Calculated properties

| Compound | Symmetry | Functional | Remark | ΔE<sub>f</sub> [eV per atom] |
|---|---|---|---|---|
| K2La2Zr3O10 | I4/mmm | PBE | - | -3.11 |
| Mg3ZnF8 | Cmmm | PBE | doubtful: it includes the strain energy of another functional's geometry | -3.26 |
| WMo<sub>2</sub>VSe<sub>8</sub> | Pm | PBE | doubtful: it includes the strain energy of another functional's geometry | -0.54 |
| RuHfPb2O6 | #107 | SevenNet-0 (machine-learned potential) | - | -1.76 |
| Sc<sub>2</sub>GaB<sub>3</sub>N<sub>6</sub> | Cm | PBEsol | - | -0.91 |
| Cu<sub>2</sub>Al<sub>3</sub> | R-3m | PBEsol | - | -0.10 |
| YHg | R-3m | rSCAN | doubtful: it includes the strain energy of another functional's geometry | -0.45 |
| BaSrNBr | R3m | revTPSS | - | -1.33 |
| Hf<sub>2</sub>Ag | I4/mmm | AM05 | - | -0.13 |
| CsLaSi<sub>4</sub> | Pmmm | PET-MAD-S 1.6 (machine-learned potential) | - | -0.32 |
| chalcopyrite copper aluminum selenide | - | PBE | - | -0.63 |
| ordered W<sub>0.75</sub>Mo<sub>0.25</sub>O<sub>3</sub> | Pmm2 | PBEsol | doubtful: it includes the strain energy of another functional's geometry | -2.18 |